formula & space group & functional & result \\
\hline
Li2Co(SO4)2 & P21/c & r2SCAN+U & rms atomic displacement of lithium per Cartesian direction at 0 K 0.085 Å; rms atomic displacement of cobalt per Cartesian direction at 0 K 0.043 Å; rms atomic displacement of sulfur per Cartesian direction at 0 K 0.042 Å; rms atomic displacement of oxygen per Cartesian direction at 0 K 0.061 Å \\
rhombohedral Zr$_3$ScF$_{15}$ & #167 & r²SCAN & rms atomic displacement of scandium per Cartesian direction at 0 K 0.040 Å; rms atomic displacement of zirconium per Cartesian direction at 0 K 0.032 Å; rms atomic displacement of fluorine per Cartesian direction at 0 K 0.062 Å \\
orthorhombic Fe$_2$Rb$_3$S$_4$ & #62 & r2SCAN+rVV10 & rms atomic displacement of rubidium per Cartesian direction at 0 K 0.054 Å; rms atomic displacement of iron per Cartesian direction at 0 K 0.048 Å; rms atomic displacement of sulfur per Cartesian direction at 0 K 0.058 Å \\
Sr3Mn2FeO9 & P-3m1 & r2SCAN+U & rms atomic displacement of strontium per Cartesian direction at 0 K 0.039 Å; rms atomic displacement of manganese per Cartesian direction at 0 K 0.034 Å; rms atomic displacement of iron per Cartesian direction at 0 K 0.037 Å; rms atomic displacement of oxygen per Cartesian direction at 0 K 0.058 Å \\
tetragonal BeZn$_2$MgO$_4$ & #121 & r²SCAN & rms atomic displacement of magnesium per Cartesian direction at 0 K 0.050 Å; rms atomic displacement of zinc per Cartesian direction at 0 K 0.041 Å; rms atomic displacement of beryllium per Cartesian direction at 0 K 0.059 Å; rms atomic displacement of oxygen per Cartesian direction at 0 K 0.052 Å \\
rhombohedral RhYCa$_3$O$_6$ & #167 & r²SCAN & rms atomic displacement of calcium per Cartesian direction at 0 K 0.048 Å; rms atomic displacement of yttrium per Cartesian direction at 0 K 0.034 Å; rms atomic displacement of rhodium per Cartesian direction at 0 K 0.030 Å; rms atomic displacement of oxygen per Cartesian direction at 0 K 0.058 Å \\
L21 SnPd$_2$Y & - & r²SCAN & rms atomic displacement of yttrium per Cartesian direction at 0 K 0.041 Å; rms atomic displacement of palladium per Cartesian direction at 0 K 0.052 Å; rms atomic displacement of tin per Cartesian direction at 0 K 0.038 Å \\
alpha-CuAgPO$_4$ & - & r²SCAN & rms atomic displacement of silver per Cartesian direction at 0 K 0.047 Å; rms atomic displacement of copper per Cartesian direction at 0 K 0.046 Å; rms atomic displacement of phosphorus per Cartesian direction at 0 K 0.041 Å; rms atomic displacement of oxygen per Cartesian direction at 0 K 0.061 Å \\
PKU-5 (Al4B6O15) & - & r²SCAN & rms atomic displacement of aluminum per Cartesian direction at 0 K 0.042 Å; rms atomic displacement of boron per Cartesian direction at 0 K 0.051 Å; rms atomic displacement of oxygen per Cartesian direction at 0 K 0.051 Å \\
La4N2S3 & C2/m & r2SCAN+rVV10 & rms atomic displacement of lanthanum per Cartesian direction at 0 K 0.034 Å; rms atomic displacement of nitrogen per Cartesian direction at 0 K 0.059 Å; rms atomic displacement of sulfur per Cartesian direction at 0 K 0.055 Å \\
alpha-magnesium sulphate & - & r²SCAN & rms atomic displacement of magnesium per Cartesian direction at 0 K 0.053 Å; rms atomic displacement of sulfur per Cartesian direction at 0 K 0.039 Å; rms atomic displacement of oxygen per Cartesian direction at 0 K 0.057 Å \\
B2 GaRu & #221 & r²SCAN & rms atomic displacement of ruthenium per Cartesian direction at 0 K 0.036 Å; rms atomic displacement of gallium per Cartesian direction at 0 K 0.038 Å \\
tetragonal GaAgSiSe$_4$ & #82 & r2SCAN+rVV10 & rms atomic displacement of silver per Cartesian direction at 0 K 0.051 Å; rms atomic displacement of gallium per Cartesian direction at 0 K 0.046 Å; rms atomic displacement of silicon per Cartesian direction at 0 K 0.049 Å; rms atomic displacement of selenium per Cartesian direction at 0 K 0.044 Å \\
rhombohedral IrMgBa$_3$O$_6$ & #167 & r²SCAN & rms atomic displacement of barium per Cartesian direction at 0 K 0.035 Å; rms atomic displacement of magnesium per Cartesian direction at 0 K 0.053 Å; rms atomic displacement of iridium per Cartesian direction at 0 K 0.027 Å; rms atomic displacement of oxygen per Cartesian direction at 0 K 0.059 Å \\
Fr3Fe2Cl9 & P63/mmc & r2SCAN+U+rVV10 & rms atomic displacement of francium per Cartesian direction at 0 K 0.044 Å; rms atomic displacement of iron per Cartesian direction at 0 K 0.051 Å; rms atomic displacement of chlorine per Cartesian direction at 0 K 0.063 Å \\
orthorhombic MnMg$_2$O$_4$ & #65 & r2SCAN+U & rms atomic displacement of magnesium per Cartesian direction at 0 K 0.049 Å; rms atomic displacement of manganese per Cartesian direction at 0 K 0.034 Å; rms atomic displacement of oxygen per Cartesian direction at 0 K 0.050 Å \\
Zn2Ti3O8 & P4332 & r²SCAN & rms atomic displacement of zinc per Cartesian direction at 0 K 0.041 Å; rms atomic displacement of titanium per Cartesian direction at 0 K 0.041 Å; rms atomic displacement of oxygen per Cartesian direction at 0 K 0.054 Å \\
tetragonal TiCu$_2$Ag$_2$S$_4$ & #121 & r²SCAN & rms atomic displacement of silver per Cartesian direction at 0 K 0.054 Å; rms atomic displacement of copper per Cartesian direction at 0 K 0.052 Å; rms atomic displacement of titanium per Cartesian direction at 0 K 0.041 Å; rms atomic displacement of sulfur per Cartesian direction at 0 K 0.052 Å \\
LuSF & R-3m & r²SCAN & rms atomic displacement of lutetium per Cartesian direction at 0 K 0.033 Å; rms atomic displacement of sulfur per Cartesian direction at 0 K 0.049 Å; rms atomic displacement of fluorine per Cartesian direction at 0 K 0.062 Å \\
orthorhombic Ba$_2$GeS$_4$ & #62 & r2SCAN+rVV10 & rms atomic displacement of barium per Cartesian direction at 0 K 0.045 Å; rms atomic displacement of germanium per Cartesian direction at 0 K 0.041 Å; rms atomic displacement of sulfur per Cartesian direction at 0 K 0.061 Å \\
ZrPtSn & F-43m & r²SCAN & rms atomic displacement of zirconium per Cartesian direction at 0 K 0.033 Å; rms atomic displacement of platinum per Cartesian direction at 0 K 0.029 Å; rms atomic displacement of tin per Cartesian direction at 0 K 0.033 Å \\
tetragonal NiBa$_2$N$_2$ & #139 & r²SCAN & rms atomic displacement of barium per Cartesian direction at 0 K 0.039 Å; rms atomic displacement of nickel per Cartesian direction at 0 K 0.045 Å; rms atomic displacement of nitrogen per Cartesian direction at 0 K 0.069 Å \\
cubic Rh$_4$Cu$_3$LaO$_{12}$ & #204 & r²SCAN & rms atomic displacement of lanthanum per Cartesian direction at 0 K 0.032 Å; rms atomic displacement of copper per Cartesian direction at 0 K 0.036 Å; rms atomic displacement of rhodium per Cartesian direction at 0 K 0.029 Å; rms atomic displacement of oxygen per Cartesian direction at 0 K 0.056 Å \\
monoclinic Pd$_2$Ni$_2$TiHf$_2$As$_4$ & #6 & r²SCAN & rms atomic displacement of hafnium per Cartesian direction at 0 K 0.030 Å; rms atomic displacement of titanium per Cartesian direction at 0 K 0.043 Å; rms atomic displacement of nickel per Cartesian direction at 0 K 0.042 Å; rms atomic displacement of palladium per Cartesian direction at 0 K 0.038 Å; rms atomic displacement of arsenic per Cartesian direction at 0 K 0.037 Å \\